First-principles data

We ran HSE on ScGdO$_{3}$ (Pnma, #62) (+3% uniaxial strain along [100]) and found that its net moment is 1.4 μB/atom.